Q: What does RPBE//r2SCAN+rVV10 give for the reaction Hf* + 4 F* + Hhfac(g) → Hf vacancy + HfF3(hfac)(g) + HF(g) at a top Hf atom (originally bonded to 6 F) on amorphous HfF4 (1.39 nm² cell) (remark: r2SCAN+rVV10 missed its lab check on which materials etch; one site of one small amorphous model)?
A: The overall reaction energy per atom removed is 0.92 eV.

Task: estimate the r2SCAN+rVV10 result for the etch reaction LaF3(s) + NH3(g) → LaF3(NH3)(g) of crystalline LaF3 (space group P-3c1).
Answer: overall reaction energy per atom removed 3.62 eV

Task: estimate the r2SCAN+rVV10 result for the reaction Al* + 3 F* + H(Me2amd)(g) → Al vacancy + AlF2(Me2amd)(g) + HF(g) (Me2amd = N,N'-dimethylacetamidinate) at a top Al atom (originally bonded to 5 F) on α-AlF3(11-20) surface (surface unit cell of 1.39 nm²) (remark: this method missed its lab check on which materials etch).
Answer: overall reaction energy per atom removed 3.87 eV

Q: What does ωB97M-V//r2SCAN+rVV10 give for the reaction In* + 3 HCl(g) + CH3CN(g) → In vacancy holding 3 H + InCl3(CH3CN)(g) at a top In atom (originally bonded to 5 O) on clean bixbyite In2O3(111) (surface unit cell of 1.78 nm²) (remark: not checked against measurements; the last uptake includes an O atom's return to its site)?
A: The overall reaction energy per atom removed is -2.27 eV.

Task: estimate the HSE06-D3(BJ)//r2SCAN+rVV10 result for the reaction Al* + 3 F* + 2 Hacac(g) → Al vacancy + AlF(acac)2(g) + 2 HF(g) at a top Al atom (originally bonded to 3 O and 3 F) on fluorinated alpha-Al2O3(0001), 15.3 F/nm² (surface unit cell of 1.37 nm²) (remark: r2SCAN+rVV10 missed its lab check on which materials etch).
Answer: overall reaction energy per atom removed 3.50 eV

Q: What does HSE06-D3(BJ)//r2SCAN+rVV10 give for the reaction Ga* + 3 F* + 3 CH4(g) → Ga vacancy + Ga(CH3)3(g) + 3 HF(g) at a top Ga atom (originally bonded to 5 F) on fivefold-coordinated site on GaF3(01-12) (surface unit cell of 2.01 nm²) (remark: r2SCAN+rVV10 missed its lab check on which materials etch)?
A: The overall reaction energy per atom removed is 6.92 eV.

Task: estimate the rev-vdW-DF2//r2SCAN+rVV10 result for the etch reaction ZrF4(s) + 3 NH3(g) → ZrF(NH2)3(g) + 3 HF(g) of crystalline ZrF4 (space group C2/c) (remark: only r2SCAN+rVV10 has a lab check's verdict).
Answer: overall reaction energy per atom removed 5.64 eV

Q: What does RPBE//r2SCAN+rVV10 give for the reaction Ga* + 3 F* + 2 H(Me2amd)(g) → Ga vacancy + GaF(Me2amd)2(g) + 2 HF(g) (Me2amd = N,N'-dimethylacetamidinate) at a top Ga atom (originally bonded to 3 F and 2 O) on fluorinated β-Ga2O3(010), θ(F) = 11.6 nm⁻² (surface unit cell of 1.37 nm²) (remark: r2SCAN+rVV10 missed its lab check on which materials etch; the surface is metastable, as it has a lower form)?
A: The overall reaction energy per atom removed is 2.18 eV.

Q: What does rev-vdW-DF2//r2SCAN+rVV10 give for the reaction Hf* + 4 Cl* + H2(g) → Hf vacancy + HfHCl3(g) + HCl(g) at a top Hf atom (originally bonded to 4 O and 3 Cl) on Cl-terminated (-111) surface of monoclinic HfO2 with 9.2 Cl atoms per nm² (surface unit cell of 1.31 nm²) (remark: r2SCAN+rVV10 missed its lab check on which materials etch; includes the strain of a crowded layer; may include a rearrangement of the surface)?
A: The overall reaction energy per atom removed is 2.75 eV.

Q: What does r2SCAN+rVV10 give for the reaction Zn* + 2 F* + 2 SiH4(g) → Zn vacancy + ZnH2(g) + 2 SiH3F(g) at a top Zn atom (originally bonded to 5 F) on (110) ZnF2 (surface unit cell of 1.65 nm²) (remark: this method missed its lab check on which materials etch)?
A: The overall reaction energy per atom removed is 2.76 eV.

Task: estimate the r2SCAN+rVV10 result for the reaction Zr* + 4 F* + 2 HCl(g) → Zr vacancy + ZrF2Cl2(g) + 2 HF(g) at a top Zr atom (originally bonded to already come out onto the surface, 6.4 Å from its site, and has 6 F) on F-covered monoclinic ZrO2(-111), 18.0 F atoms/nm² (1.33 nm² supercell with the surface rebuilt) (remark: this method missed its lab check on which materials etch; the surface has many rebuilt forms, and lower ones may exist; the surface is metastable, as it has a lower form).
Answer: overall reaction energy per atom removed 2.92 eV

Q: What does RPBE//r2SCAN+rVV10 give for the etch reaction CoCl2(s) + 2 CH3CN(g) → CoCl2(CH3CN)2(g) of crystalline CoCl2 (space group R-3m) (remark: only r2SCAN+rVV10 has a lab check's verdict)?
A: The overall reaction energy per atom removed is -0.52 eV.

Task: estimate the rev-vdW-DF2//r2SCAN+rVV10 result for the reaction Y* + 3 F* + Hhfac(g) → Y vacancy + YF2(hfac)(g) + HF(g) at a top Y atom (originally bonded to 8 F) on (010) YF3 (surface unit cell of 1.66 nm²) (remark: r2SCAN+rVV10 missed its lab check on which materials etch).
Answer: overall reaction energy per atom removed 4.87 eV

Task: estimate the HSE06-D3(BJ)//r2SCAN+rVV10 result for the reaction Zn* + 2 F* + 2 CO(g) → Zn vacancy + ZnF2(CO)2(g) at a top Zn atom (originally bonded to 4 F and 1 O) on fluorinated wurtzite ZnO(10-10), with 11.9 F per nm² (1.34 nm² cell) (remark: not checked against measurements; the surface is metastable, as it has a lower form).
Answer: overall reaction energy per atom removed 2.16 eV

Task: estimate the HSE06-D3(BJ)//r2SCAN+rVV10 result for the reaction Mg* + 2 Cl* + en(g) → Mg vacancy + MgCl2(en)(g) (en = ethylenediamine) at a top Mg atom (originally bonded to 5 Cl) on MgCl2(10-14) (1.56 nm² cell) (remark: not checked against measurements).
Answer: overall reaction energy per atom removed 1.21 eV

Task: estimate the rev-vdW-DF2//r2SCAN+rVV10 result for the reaction Zr* + 4 F* + 3 CH3OH(g) → Zr vacancy + ZrF(OCH3)3(g) + 3 HF(g) at a top Zr atom (originally bonded to 6 F) on ZrF4(100) in the β phase (surface unit cell of 1.54 nm²) (remark: r2SCAN+rVV10 missed its lab check on which materials etch).
Answer: overall reaction energy per atom removed 3.83 eV